First-principles data

Calculations on CaBe5P4 [P-3m1] with r²SCAN yield an E_form of -0.49 eV/atom. With MACE-MPA-0 (machine-learned potential), we obtain for PtPbAsO₆ [P312] an E_form of -1.14 eV/atom. With HSE, we obtain for LaRhSiN [P4/nmm] an E_form of -1.42 eV/atom. Calculations on ordered AlSb₀.₆₂₅As₀.₃₇₅ [R3] with MS1 yield an E_form of -0.20 eV/atom.